compound  theory  remark  lg(k_fwd/s⁻¹) at 200 °C  lg(k_fwd/s⁻¹) at 300 °C  lg(k_fwd/s⁻¹) at 400 °C  log10 of the reverse rate constant in s⁻¹ at 300 °C, per site at unit coverages
dissociation of adsorbed CH3C(CH2)CHC(CH3)CH2O into adsorbed CH3C(CH)CHC(CH3)CH2O and H on Ru(10-11)  harmonic transition-state theory on r2SCAN+rVV10//rev-vdW-DF2  the same calculation in rev-vdW-DF2 missed its lab check on barriers  8.7  9.4  9.9  3.3